Computed values

Compound & Space group & System & Theory & Result \\
\hline
Cd$_{2}$PI & R3m & ε$_{biax}$ = +0.75% in the (0001) plane & DFT (PBEsol) & lowest optical phonon at the zone centre (negative if imaginary) 33.64 cm⁻¹ \\
Ga3Al3N5Sb & P3m1 & - & DFT (PBE) & density of states within about 0.4 eV of the Fermi level 0.107 states/eV per atom \\